formula, symmetry, case, method, remark, result
LaBS3, P2_1/m, "(100) facet, film thickness 15.1 Å", HSE06, -, mean distance to the nearest neighbour 2.022 Å; distance between the film's outermost nuclei 13.51 Å; shortest distance between two atoms 1.790 Å
Zn2PAt, I-42d, "(110) facet, film thickness 8.5 Å", HSE06, -, mean distance to the nearest neighbour 2.391 Å; distance between the film's outermost nuclei 7.266 Å; shortest distance between two atoms 2.247 Å
MnFe2Co, P-6m2, "(11-20) facet, film thickness 6.1 Å", PBEsol, doubtful, mean distance to the nearest neighbour 2.339 Å; distance between the film's outermost nuclei 4.922 Å; shortest distance between two atoms 2.285 Å
SrAg2GaSi, I4mm, "(100) facet, film thickness 6.7 Å", PBEsol, -, mean distance to the nearest neighbour 2.640 Å; distance between the film's outermost nuclei 4.799 Å; shortest distance between two atoms 2.409 Å
NaReF6, Fm-3m, "(001) facet, film thickness 8.4 Å", r²SCAN, -, mean distance to the nearest neighbour 1.931 Å; distance between the film's outermost nuclei 8.072 Å; shortest distance between two atoms 1.844 Å
HfSnSe2Te2, C2/m, "(010) facet, film thickness 7.7 Å", PBEsol, -, mean distance to the nearest neighbour 2.645 Å; distance between the film's outermost nuclei 7.881 Å; shortest distance between two atoms 2.477 Å
L12 NbRu3, -, "(311) facet, film thickness 3.5 Å", r²SCAN, -, mean distance to the nearest neighbour 2.501 Å; distance between the film's outermost nuclei 2.016 Å; shortest distance between two atoms 2.446 Å
Ba2SrB2O6, C2/m, "(100) facet, film thickness 8.5 Å", HSE06, -, mean distance to the nearest neighbour 1.717 Å; distance between the film's outermost nuclei 8.010 Å; shortest distance between two atoms 1.345 Å
MgAg3ZnGa, P2_1/m, "(100) facet, film thickness 14.8 Å", r²SCAN, -, mean distance to the nearest neighbour 2.754 Å; distance between the film's outermost nuclei 13.62 Å; shortest distance between two atoms 2.718 Å
SrSiAs2O8, -, "thin (100)-oriented layer, ~12 Å thick, indexed on the ordered crystal's axes, outermost O replaced by Se", PBEsol, -, mean distance to the nearest neighbour 1.815 Å; height between the outermost atoms 12.63 Å; distance from a replaced site to the nearest atom of the rest of the film 2.445 Å
PdNiCu, I4mm, "(110) facet, film thickness 7.5 Å", r²SCAN, -, mean distance to the nearest neighbour 2.445 Å; distance between the film's outermost nuclei 5.856 Å; shortest distance between two atoms 2.405 Å
ZrTiZnGa, I-4m2, "(100) facet, film thickness 4.1 Å", r²SCAN, -, mean distance to the nearest neighbour 2.701 Å; distance between the film's outermost nuclei 2.336 Å; shortest distance between two atoms 2.644 Å
BaMg2Ag2Ga2, R-3m, "(10-11) facet, film thickness 7.8 Å", r²SCAN, -, mean distance to the nearest neighbour 2.767 Å; distance between the film's outermost nuclei 7.300 Å; shortest distance between two atoms 2.571 Å
Nb2RhS6, C2/m, "sheet, 1 layer", r2SCAN+D3(BJ), -, mean distance to the nearest neighbour 2.385 Å; height between the outermost atoms 3.655 Å; lattice constant a 3.213 Å; lattice constant b 18.10 Å
WSTe, P6_3mc, "atomically thin sheet, 4-layer slab", rev-vdW-DF2, -, mean distance to the nearest neighbour 2.534 Å; height between the outermost atoms 23.24 Å; mean spacing of the layers 6.612 Å
CoPt, P4/nmm, "(100) surface, 10.7 Å film", r²SCAN, -, mean distance to the nearest neighbour 2.467 Å; distance between the film's outermost nuclei 9.459 Å; shortest distance between two atoms 2.339 Å
PtCoGe, P3m1, "(11-20) facet, film thickness 4.0 Å", PBEsol, -, mean distance to the nearest neighbour 2.412 Å; distance between the film's outermost nuclei 2.351 Å; shortest distance between two atoms 2.296 Å
NiAu4, I4/m, "(110) surface, 8.9 Å film", r²SCAN, -, mean distance to the nearest neighbour 2.674 Å; distance between the film's outermost nuclei 7.698 Å; shortest distance between two atoms 2.625 Å
Ta5Mo4, I4/mmm, "(100) facet, film thickness 14.5 Å", r²SCAN, -, mean distance to the nearest neighbour 2.710 Å; distance between the film's outermost nuclei 13.01 Å; shortest distance between two atoms 2.564 Å
HfPtAl, P-62m, "(10-10) facet, film thickness 18.4 Å", r²SCAN, -, mean distance to the nearest neighbour 2.644 Å; distance between the film's outermost nuclei 16.71 Å; shortest distance between two atoms 2.550 Å
Nb5Al3, I4/mcm, "(101) surface, 6.8 Å film", r²SCAN, -, mean distance to the nearest neighbour 2.722 Å; distance between the film's outermost nuclei 4.916 Å; shortest distance between two atoms 2.657 Å
Ta3Nb4Mn, P4/mmm, "(110) facet, film thickness 11.3 Å", r²SCAN, -, mean distance to the nearest neighbour 2.697 Å; distance between the film's outermost nuclei 9.226 Å; shortest distance between two atoms 2.448 Å
Ta4Nb5, P-3m1, "(10-10) facet, film thickness 8.0 Å", r²SCAN, -, mean distance to the nearest neighbour 2.678 Å; distance between the film's outermost nuclei 6.473 Å; shortest distance between two atoms 2.542 Å
TiFeCoSn, F-43m, "(110) facet, film thickness 4.2 Å", r²SCAN, doubtful, mean distance to the nearest neighbour 2.469 Å; distance between the film's outermost nuclei 2.836 Å; shortest distance between two atoms 2.400 Å
HfZr2TiS8, Pm, "atomically thin sheet, 1 monolayer", HSE06+D3, -, mean distance to the nearest neighbour 2.492 Å; height between the outermost atoms 2.962 Å; lattice constant a 3.592 Å; lattice constant b 12.43 Å
CaFAt, P4/nmm, "atomically thin sheet, 1 monolayer", HSE06+D3, -, mean distance to the nearest neighbour 2.709 Å; height between the outermost atoms 6.069 Å; lattice constant a 4.046 Å
Mg3ZnAl, C2/m, "(100) facet, film thickness 10.4 Å", r²SCAN, -, mean distance to the nearest neighbour 2.747 Å; distance between the film's outermost nuclei 9.117 Å; shortest distance between two atoms 2.627 Å
CsBr2, I4/mmm, "(110) facet, film thickness 13.8 Å", HSE06, -, mean distance to the nearest neighbour 2.996 Å; distance between the film's outermost nuclei 10.73 Å; shortest distance between two atoms 2.404 Å
VW4Si3, I4/mcm, "(101) facet, film thickness 10.7 Å", r²SCAN, -, mean distance to the nearest neighbour 2.507 Å; distance between the film's outermost nuclei 9.404 Å; shortest distance between two atoms 2.441 Å
HfZrAg, P4/mmm, "(110) facet, film thickness 6.8 Å", r²SCAN, -, mean distance to the nearest neighbour 2.922 Å; distance between the film's outermost nuclei 4.495 Å; shortest distance between two atoms 2.880 Å
RbO2F2, C2/m, "(100) facet, film thickness 6.7 Å", PBEsol, -, mean distance to the nearest neighbour 1.797 Å; distance between the film's outermost nuclei 4.158 Å; shortest distance between two atoms 1.174 Å
CaLa2Ru, C2/m, "(100) facet, film thickness 6.3 Å", r²SCAN, -, mean distance to the nearest neighbour 2.874 Å; distance between the film's outermost nuclei 3.973 Å; shortest distance between two atoms 2.663 Å